With HSEsol, we obtain for a neutral Au monovacancy in Au$_{2}$Cu$_{2}$Sn (P4/mbm, No. 127) (30-atom simulation cell) an electronic DOS in a window of about ±0.4 eV centered on the Fermi energy of 0.233 states/eV per atom. Calculations on LaFeIrSi2 (I-4m2) with hybrid DFT (HSE06) yield an electronic DOS in a window of about ±0.4 eV centered on the Fermi energy of 0.351 states/eV per atom. With DFT-PBEsol, we obtain for a Ni-for-vanadium substitution (site 1 of 2) in V$_{2}$CrGaO$_{6}$ (R3, No. 146) (1 out of 8) an electronic DOS in a window of about ±0.4 eV centered on the Fermi energy of 0.447 states/eV per atom, a DOS spin polarization near E$_{F}$ of 88.34 %, a net spin magnetic moment per cell of 3 μ_B and a maximum local spin moment of 2.248 μ_B. Calculations on a Ba-for-Ca substitution in CaPd$_{2}$Sb (Pnma, No. 62) (1 out of 8) with r2SCAN+SOC yield an electronic DOS in a window of about ±0.4 eV centered on the Fermi energy of 0.305 states/eV per atom. With vdW-DF3-opt1, we obtain for a neutral Ta-on-Ir antisite defect in Ta$_{7}$Ir (Pm$\bar{3}$, No. 200) (32-atom simulation cell) an electronic DOS in a window of about ±0.4 eV centered on the Fermi energy of 0.964 states/eV per atom. Calculations on the neutral Ge self-interstitial in Mn$_{2}$CrGeS$_{6}$ (R3, No. 146) (30-atom simulation cell) with DFT (r2SCAN) yield an electronic DOS in a window of about ±0.4 eV centered on the Fermi energy of 0.273 states/eV per atom, a DOS spin polarization near E$_{F}$ of 54.20 %, a net spin magnetic moment per cell of 33.3 μ_B and a maximum local spin moment of 4.209 μ_B. Calculations on a Mn-for-Ni substitution in ZrNi$_{2}$Si$_{2}$ (I4/mmm, No. 139) (1 out of 10) with hybrid DFT (HSE06) yield an electronic DOS in a window of about ±0.4 eV centered on the Fermi energy of 0.366 states/eV per atom. With rMS-RPBEl, we obtain for a neutral B-on-Ru antisite defect in Mg$_{3}$Ru$_{3}$Ga$_{2}$B (P$\bar{6}$2m, No. 189) (27-atom simulation cell) an electronic DOS in a window of about ±0.4 eV centered on the Fermi energy of 0.342 states/eV per atom. Calculations on the neutral Hg self-interstitial in AgHgF$_{6}$ (P$\bar{1}$, No. 2) (32-atom simulation cell) with DFT (LDA) (remark: doubtful: the average over energy may be far from the value at the Fermi level itself, and can even change the other way) yield an electronic DOS in a window of about ±0.4 eV centered on the Fermi energy of 0.266 states/eV per atom. With vdW-DF2, we obtain for Sc$_{4}$Ni$_{3}$Sn (C2/m, No. 12) an electronic DOS in a window of about ±0.4 eV centered on the Fermi energy of 0.745 states/eV per atom. Calculations on a neutral Ga-on-Ir antisite defect (site 2 of 3) in Y$_{2}$Ir$_{4}$GaGe$_{3}$ (P$\bar{4}$m2, No. 115) (30-atom simulation cell) with DFT (r2SCAN) yield an electronic DOS in a window of about ±0.4 eV centered on the Fermi energy of 0.499 states/eV per atom. With TM, we obtain for Co$_{7}$P$_{4}$ (P$\bar{6}$m2, No. 187) an electronic DOS in a window of about ±0.4 eV centered on the Fermi energy of 0.807 states/eV per atom, a DOS spin polarization near E$_{F}$ of -27.52 % and a maximum local spin moment of 1.179 μ_B. With hybrid DFT (HSE06), we obtain for Mo6GaSi (Pm-3) an electronic DOS in a window of about ±0.4 eV centered on the Fermi energy of 0.386 states/eV per atom. With DFT-PBEsol, we obtain for a substitutional Co dopant (11-fold site) in omega-phase Ti (1 out of 36) an electronic DOS in a window of about ±0.4 eV centered on the Fermi energy of 1.203 states/eV per atom. With DFT-PBEsol, we obtain for a Hg-for-In substitution (site 3 of 3) in Ba$_{2}$AuIn$_{4}$Ge$_{3}$ (P$\bar{4}$m2, No. 115) (Hg doping level: 12.5%) an electronic DOS in a window of about ±0.4 eV centered on the Fermi energy of 0.399 states/eV per atom. With hybrid DFT (HSE06), we obtain for Mn$_4$NbW (F$\bar{4}$3m, #216) an electronic DOS in a window of about ±0.4 eV centered on the Fermi energy of 0.582 states/eV per atom, a DOS spin polarization near E$_{F}$ of 48.03 % and a maximum local spin moment of 3.902 μ_B.